tetragonal CuIn<sub>3</sub>P<sub>2</sub>Te<sub>2</sub> (No. 115) by AFQMC on cohesion (with the RPA's size correction) => cohesive energy by AFQMC 3.25 eV per atom, share of the cohesive energy that comes from correlation 49.6 %
tetragonal Al<sub>2</sub>CS (No. 122) by AFQMC on cohesion (with the RPA's size correction) => cohesive energy by AFQMC 5.185 eV per atom, share of the cohesive energy that comes from correlation 32 %
monoclinic LiGe<sub>3</sub>SbTe<sub>5</sub> (No. 8) by AFQMC on cohesion (with the RPA's size correction) => cohesive energy by AFQMC 3.053 eV per atom, share of the cohesive energy that comes from correlation 67 %
rhombohedral CdInAsS (No. 160) by AFQMC on cohesion (with the RPA's size correction) => cohesive energy by AFQMC 2.98 eV per atom, share of the cohesive energy that comes from correlation 45 %
chalcopyrite AgGaS2 (I-42d) by AFQMC on cohesion (with the RPA's size correction) => cohesive energy by AFQMC 3.622 eV per atom, share of the cohesive energy that comes from correlation 43 %
rhombohedral HgZnSe<sub>2</sub> (No. 160) by AFQMC on cohesion (with the RPA's size correction) => cohesive energy by AFQMC 2.33 eV per atom, share of the cohesive energy that comes from correlation 49.2 %
CaIrO3-type aluminium oxide (No. 63) by AFQMC on cohesion (with the RPA's size correction) => cohesive energy by AFQMC 6.15 eV per atom, share of the cohesive energy that comes from correlation 32 % [observed: Al2O3 (phase not stated): cohesive energy 6.3883 eV per atom (atomization enthalpy from thermochemical formation enthalpies)]
chalcopyrite ZnSnP2 (I-42d) by AFQMC on cohesion (with the RPA's size correction) => cohesive energy by AFQMC 3.222 eV per atom, share of the cohesive energy that comes from correlation 53 %